DFT results

diamond cubic Si, Be interstitial defect (Be_i), most favourable atomic arrangement for each defect charge
functional: r2SCAN
(2+/+) CTL above the VBM: 0.11 eV
linear pressure coefficient of ε(+2/+1) − E_VBM: 5 meV/GPa
d(EC − ET)/dp, +2/+1 level: -23 meV/GPa

bixbyite In2O3 in Ia-3, interstitial Ru
functional: HSE06
remark: a lower state may be missing; less sure for a partly filled d or f shell; a charge may not be stable; an unsure finite-size correction; the carriers may be the host's own; the host's gap may be too narrow; this method missed its lab check
(5+/4+) CTL above the VBM: 0.14 eV
(5+/4+) CTL below the CBM: 2.47 eV

ZnInGaO4 in R3m, no. 160, Si interstitial defect (Si_i)
functional: DD-RSH-CAM
remark: a lower state may be missing; the guest may have taken a host atom's site; a less sure level; the host's gap may be too wide; this method missed its lab check
(3+/2+) CTL above the VBM: 4.01 eV
(3+/2+) CTL below the CBM: 0.45 eV

tetragonal perovskite BaTiO3, Na interstitial defect (Na_i)
functional: HSE06 + a hydrogenic model with r2SCAN's band mass
remark: the perfect host is probably unstable at 0 K; a lower state may be missing; the host's gap is unsure; this method missed its lab check
(+/0) CTL above the VBM: 3.37 eV
(+/0) CTL below the CBM: 0.00 eV

α-AlF3 in R-3c, Fe on Al's site
functional: HSE06
remark: less sure for a partly filled d or f shell; a charge may not be stable; the carriers may be the host's own; the host's gap may be too narrow; this method missed its lab check
(2+/+) CTL above the VBM: 0.08 eV
(2+/+) CTL below the CBM: 10.46 eV

interstitial Fe inside the layer in free-standing monolayer 2H-MoS2
functional: dielectric-dependent range-separated hybrid r2SCAN
remark: the same atoms are lower as another defect; such values missed their lab check
(2+/+) CTL above the VBM: -0.01 eV
(2+/+) CTL below the CBM: 2.76 eV
absolute (+2/+1) transition level (vacuum level = 0): -6.67 eV
(+/0) CTL above the VBM: 1.48 eV
(+/0) CTL below the CBM: 1.27 eV
absolute (+1/0) transition level (vacuum level = 0): -5.18 eV

baddeleyite-type HfO2, Fe-for-Hf substitution (Fe_Hf), net magnetization 6 μB (q = +2), 5 μB (q = +1)
functional: r2SCAN
remark: the same atoms are lower as another defect; the spin is unsure; one charge would lose its carrier to a band; the host itself traps this carrier about as well; this method missed its lab check
(2+/+) CTL above the VBM: -0.26 eV
(2+/+) CTL below the CBM: 4.84 eV

beta-Ga2O3 in C2/m, W on Ga's site, in its lowest form at each charge
functional: HSE06
remark: not checked against measurements
(3+/2+) CTL above the VBM: 1.96 eV
linear pressure coefficient of ε(+3/+2) − E_VBM: -12 meV/GPa
d(EC − ET)/dp, +3/+2 level: 58 meV/GPa

ordered PbZr0.5Ti0.5O3 in R3m, no. 160, Mo-for-Pb substitution (Mo_Pb), 3a site, CN = 9 (O), d_avg = 2.77 Å
functional: HSE06
remark: a lower state may be missing; less sure for a partly filled d or f shell; the host's gap is unsure
(-/2-) CTL above the VBM: 3.30 eV
(-/2-) CTL below the CBM: 0.62 eV

extra Sr atom in fluorosilicate glass (SiOF) with 7% F, lowest-energy site per supercell, averaged over supercells
functional: r2SCAN+rVV10 on r2SCAN geometries
remark: not checked against measurements; the glass is a bond-switching model
(2+/0) CTL above the VBM: 4.15 eV

neighbouring pair of S vacancies, one in the top and one in the bottom S sublayer, in free-standing monolayer 1T-SnS2
functional: r2SCAN+rVV10 + spin-orbit coupling
remark: such values missed their lab check
(2+/+) CTL above the VBM: 0.34 eV
(2+/+) CTL below the CBM: 1.62 eV
absolute (+2/+1) transition level (vacuum level = 0): -6.77 eV
(+/0) CTL above the VBM: 0.96 eV
(+/0) CTL below the CBM: 0.99 eV
absolute (+1/0) transition level (vacuum level = 0): -6.15 eV

h-BN, As-for-B substitution (As_B)
functional: DD-RSH-CAM
remark: a charge may not be stable
(2+/+) CTL above the VBM: 1.37 eV
(2+/+) CTL below the CBM: 5.36 eV
(+/0) CTL above the VBM: 1.59 eV
(+/0) CTL below the CBM: 5.14 eV

alpha-quartz SiO2 in P3221, Fe on Si's site
functional: r2SCAN with HSE06 band edges
remark: less sure for a partly filled d or f shell; an unsure finite-size correction; the host's gap may be too narrow; this method missed its lab check
(-/2-) CTL above the VBM: 7.34 eV
(-/2-) CTL below the CBM: 0.46 eV

zinc-blende SiGe in F-43m, interstitial Ge, an ordered alloy, net spin 0 μB at charge +2 and 1 μB at charge +1
functional: DD-r2SCAN
remark: one charge is never the lowest (negative U)
(2+/+) CTL above the VBM: 0.73 eV
(2+/+) CTL below the CBM: 0.36 eV

C in Fd-3m, S on C's site
functional: HSE06
remark: the host's gap may be too narrow
(2+/+) CTL above the VBM: 2.54 eV
(2+/+) CTL below the CBM: 2.76 eV
(+/0) CTL above the VBM: 3.63 eV
(+/0) CTL below the CBM: 1.67 eV
(0/-) CTL above the VBM: 5.14 eV
(0/-) CTL below the CBM: 0.16 eV

4H-SiC in P6_3mc, no. 186, Ni-for-Si substitution (Ni_Si), Si(h) site, total magnetization 2 μ_B (q = 0) and 3 μ_B (q = -1)
functional: r2SCAN
remark: this method missed its lab check
(0/-) CTL above the VBM: 0.76 eV
(0/-) CTL below the CBM: 1.85 eV